{"compound": "otherwise clean GaAs(001)-c(4×4)α", "system": "reaction H* → H(g) (desorption of a radical) at a surface Ga atom, a neighbouring As bears nothing, the dimer is the middle one of its block, 1.28 nm² cell", "method": "rev-vdW-DF2//r2SCAN+rVV10", "remark": "not checked against measurements", "energy of desorption [eV]": 2.25}
{"compound": "H-covered 4H-SiC(0001) surface with steps one bilayer high", "system": "reaction H* → H(g) (desorption of a radical) at a surface C atom at a step's edge, 2.62 nm² cell", "method": "RPBE//r2SCAN+rVV10", "remark": "not checked against measurements", "energy of desorption [eV]": 4.25}